With HLE17, we obtain for a (110) film of Al2SbBi (about 9 Å thick, with P for the outermost Bi) an ionization potential of 6.0 eV. Calculations on a Na2CdSnS4(100) slab (I-4) (thickness t = 16.1 Å) with HSE06 yield an ionization potential of 6.7 eV. With SCAN, we obtain for a Mg2C3(001) slab (Pnnm) (thickness t = 9.3 Å) an ionization potential of 3.7 eV. With rMS-RPBEl, we obtain for a K2MgGeS4(100) slab (C2) (thickness t = 7.1 Å) an ionization potential of 4.6 eV. Calculations on a substitutional Se impurity at the S site in a sheet of ZrS2 (2.08% Se-doped) with r2SCAN yield an ionization potential of 6.8 eV. With r2SCAN, we obtain for an In5NP3As(11-20) slab (R3m) (thickness t = 4.1 Å) an ionization potential of 5.6 eV. Calculations on the (101) surface of Sr3Al2O6 (I4/mmm) (7.4 Å film) with r2SCAN+D4 yield an ionization potential of 4.8 eV. Calculations on a BaGaTaO5(110) slab (C2/c) (thickness t = 10.7 Å) with r2SCAN+D3(BJ) yield an ionization potential of 5.6 eV. With WC, we obtain for a ZnP2(100) slab (Pna21) (thickness t = 9.2 Å) an ionization potential of 4.9 eV. With TASK, we obtain for a TaAlN2(11-20) slab (P3m1) (thickness t = 6.2 Å) an ionization potential of 3.3 eV. Calculations on the (010) surface of Tl5BiSe4 (C2/m) (8.6 Å film) with SCAN+rVV10 yield an ionization potential of 4.8 eV. With HSE06, we obtain for the (010) surface of Hg2Zn3Se4Te (R3m) (8.4 Å film) an ionization potential of 5.9 eV. With LDA, we obtain for a Mg2Cd3Se3Te2(11-20) slab (R3m) (thickness t = 8.8 Å) an ionization potential of 5.8 eV. Calculations on a Pb4SnS4Se(010) slab (Imm2) (thickness t = 8.9 Å) with r2SCAN yield an ionization potential of 4.4 eV. With optB88-vdW, we obtain for a two-dimensional crystal of HfS2 (R-3m) (N = 2 layers) an ionization potential of 6.7 eV. With HSE06, we obtain for a NiGaF6(10-10) slab (R-3) (thickness t = 4.2 Å) (remark: doubtful: this k-mesh is coarse for a metal) an ionization potential of 11.4 eV. Calculations on the (110) surface of BeGeN2 (I-42d) (5.9 Å film) with LDA yield an ionization potential of 6.1 eV. With vdW-DF-C09, we obtain for a SrCaHgP2(100) slab (Cmc21) (thickness t = 8.5 Å) an ionization potential of 3.8 eV. Calculations on a sheet of VCl3 (C2/m) (1 layer) with r2SCAN+D3(BJ) (remark: doubtful) yield an ionization potential of 6.6 eV. With PBEsol, we obtain for the (010) surface of Rb2AgNbS4 (Fddd) (10.1 Å film) an ionization potential of 4.9 eV. Calculations on a ZnAl2Se4(101) slab (I-42m) (thickness t = 14.6 Å) with sX-LDA yield an ionization potential of 6.7 eV. Calculations on a Fr2PtH2(100) slab (I4/mmm) (thickness t = 4.4 Å) with PBEsol yield an ionization potential of 2.6 eV. With LDA, we obtain for a sheet of HfPtSe2Te2 (remark: doubtful) an ionization potential of 5.1 eV. Calculations on the (010) surface of GeSiO4 (Cmmm) (12.3 Å film) with HSEsol yield an ionization potential of 9.1 eV. With rVV10, we obtain for a sheet of PbAt2 (P63mc) (2 layers) an ionization potential of 5.9 eV. Calculations on a SiSn(001) slab (Pnnm) (10.6 Å film with H-terminated surfaces) with LAK yield an ionization potential of 4.8 eV. Calculations on a CdHg2S2Se(010) slab (Cmc21) (thickness t = 10.9 Å) with PBEsol+D3(BJ) yield an ionization potential of 5.4 eV. Calculations on the (11-20) surface of SrGe2 (R-3m) (8.2 Å film) with LAK yield an ionization potential of 3.3 eV. With optPBE-vdW, we obtain for a Cd2Hg3STe4(010) slab (Cm) (thickness t = 9.0 Å) an ionization potential of 5.4 eV. With PBEsol, we obtain for a two-dimensional crystal of InGaTe2 (remark: doubtful) an ionization potential of 5.4 eV. Calculations on a sheet of V2CdBr6 with HISS yield an ionization potential of 7.5 eV. Calculations on a K2CN2(100) slab (C2/m) (thickness t = 10.9 Å) with r2SCAN yield an ionization potential of 3.4 eV.